{"compound": "Ni1 Pd1 Sn1 Zr1", "space_group": "F4̄3m, no. 216", "method": "r2SCAN", "5s orbital population per Sn atom (occupied states)": 1.3, "centroid of the occupied Sn 5s PDOS (EF = 0) [eV]": -8.59, "5p orbital population per Sn atom (occupied states)": 3.1, "centroid of the occupied Sn 5p PDOS (EF = 0) [eV]": -3.74}
{"compound": "Ti2GaAl3", "space_group": "Cmmm", "method": "r2SCAN", "3d orbital population per Ti atom (occupied states)": 3.1, "centroid of the occupied Ti 3d PDOS (EF = 0) [eV]": -1.69, "4s orbital population per Ga atom (occupied states)": 1.1, "centroid of the occupied Ga 4s PDOS (EF = 0) [eV]": -6.93, "4p orbital population per Ga atom (occupied states)": 2.3, "centroid of the occupied Ga 4p PDOS (EF = 0) [eV]": -3.87}